Within DFT-HSE06, the (Hᵢ + Ge_{Si}) complex in 4H-SiC (4H polytype, charge 0, spin 1/2, on the quasi-cubic site of Si, about Cs symmetry, nucleus: C with 4 Si at 1.89 to 1.91 Å and 1 H at 2.09 Å, 2.09 Å from the atom with the most spin) (remark: this charge is never the stable one) is found to have an isotropic ¹³C hyperfine coupling a of 19.2 MHz, an axial ¹³C hyperfine coupling b (A∥ = a + 2b) of 4.72 MHz, a net spin on the atom (in its Voronoi cell) of 0.042 electrons, a net s spin on the atom (in its PAW sphere) of 0.003 electrons and a net p spin on the atom (in its PAW sphere) of 0.021 electrons.

Within PBEsol on HSE06 geometries, the point defect Nᵢ in cubic diamond (C) (charge 0, spin 1/2, about C2v symmetry, nucleus: C with 4 C at 1.42 to 1.58 Å, 1.42 Å from the atom with the most spin, mean of 2 alike) is found to have an isotropic ¹³C hyperfine coupling a of -18.8 MHz, an axial ¹³C hyperfine coupling b (A∥ = a + 2b) of -1.60 MHz and a net spin on the atom (in its Voronoi cell) of 0.007 electrons.